{"formula": "Co1 Ir1 Ti2 Y1", "sg": "No. 107", "xc": "r²SCAN", "DOS at EF [per eV per atom]": 0.68}
{"formula": "InGa2Bi2", "sg": "P4/mbm", "xc": "r²SCAN+rVV10", "DOS at EF [per eV per atom]": 0.40}
{"formula": "Au3 Ba2 In4 Zn1", "sg": "No. 115", "xc": "r²SCAN", "DOS at EF [per eV per atom]": 0.53}
{"formula": "Au1 Cu1 In1 Sc1", "sg": "No. 216", "xc": "r²SCAN", "DOS at EF [per eV per atom]": 0.37}
{"formula": "Ga7 La2 Ni1", "sg": "No. 99", "xc": "r²SCAN", "DOS at EF [per eV per atom]": 0.22}
{"formula": "Ge2 La6 Sb1 Te3", "sg": "No. 12", "xc": "r²SCAN+rVV10", "DOS at EF [per eV per atom]": 0.23}
{"formula": "Ni2IrTe6", "sg": "C2/m", "xc": "r²SCAN+rVV10", "DOS at EF [per eV per atom]": 0.32}
{"formula": "Y5NiS4", "sg": "C2/m", "xc": "r²SCAN", "DOS at EF [per eV per atom]": 0.50}
{"formula": "Ag1 Pt1 Sr4", "sg": "No. 123", "xc": "r²SCAN", "DOS at EF [per eV per atom]": 0.58}
{"formula": "Al3 Cu2", "sg": "No. 164", "xc": "r²SCAN", "DOS at EF [per eV per atom]": 0.19}
{"formula": "Ag1 Ru1 Sc2", "sg": "No. 225", "xc": "r²SCAN", "DOS at EF [per eV per atom]": 0.56}
{"formula": "Au8 Ga2 Sn1", "sg": "No. 12", "xc": "r²SCAN", "DOS at EF [per eV per atom]": 0.30}
{"formula": "B1 Sc3 Tl1", "sg": "No. 221", "xc": "r²SCAN", "DOS at EF [per eV per atom]": 0.78}
{"formula": "V2Mo13", "sg": "P-1", "xc": "r²SCAN", "DOS at EF [per eV per atom]": 0.47}
{"formula": "La1 Ni1 P2 Ru1", "sg": "No. 119", "xc": "r²SCAN", "DOS at EF [per eV per atom]": 0.67}
{"formula": "Sr3Mg7Zn2", "sg": "R-3m", "xc": "r²SCAN", "DOS at EF [per eV per atom]": 0.61}
{"formula": "Cu1 Fe1 Sb6", "sg": "No. 12", "xc": "r²SCAN", "DOS at EF [per eV per atom]": 0.34}
{"formula": "PdAuAl", "sg": "P-62m", "xc": "r²SCAN", "DOS at EF [per eV per atom]": 0.18}
{"formula": "Pd1 Se3 Y4", "sg": "No. 65", "xc": "r²SCAN", "DOS at EF [per eV per atom]": 0.48}
{"formula": "AgNTe2", "sg": "Cmmm", "xc": "r²SCAN+rVV10", "DOS at EF [per eV per atom]": 0.32}
{"formula": "Fe1 Mn1 V3", "sg": "No. 12", "xc": "r²SCAN", "DOS at EF [per eV per atom]": 0.82}
{"formula": "Fe2 Mn1 N1 Pt1", "sg": "No. 123", "xc": "r²SCAN", "DOS at EF [per eV per atom]": 0.53}
{"formula": "P1 Sc4 Se3", "sg": "No. 65", "xc": "r²SCAN", "DOS at EF [per eV per atom]": 0.47}
{"formula": "ordered BaMg2In1.5Ga0.5", "sg": "No. 115", "xc": "r²SCAN", "DOS at EF [per eV per atom]": 0.57}
{"formula": "Hf4 Se1", "sg": "No. 122", "xc": "r²SCAN", "DOS at EF [per eV per atom]": 0.28}
{"formula": "Ni2 Rh3 V4", "sg": "No. 12", "xc": "r²SCAN", "DOS at EF [per eV per atom]": 0.91}
{"formula": "Cu1 Mo6 Te6", "sg": "No. 5", "xc": "r²SCAN+rVV10", "DOS at EF [per eV per atom]": 0.31}
{"formula": "ordered Ba0.5Sr0.5Si", "sg": "No. 38", "xc": "r²SCAN", "DOS at EF [per eV per atom]": 0.27}
{"formula": "Ba1 Bi1 Cu1", "sg": "No. 187", "xc": "r²SCAN+rVV10", "DOS at EF [per eV per atom]": 0.087}
{"formula": "K3MnCr2Se6", "sg": "C2/m", "xc": "r²SCAN", "DOS at EF [per eV per atom]": 0.29}
{"formula": "Cu3 Sr2 Zn2", "sg": "No. 12", "xc": "r²SCAN", "DOS at EF [per eV per atom]": 0.50}
{"formula": "Al1 Ga1 Si2 Sr3", "sg": "No. 44", "xc": "r²SCAN", "DOS at EF [per eV per atom]": 0.27}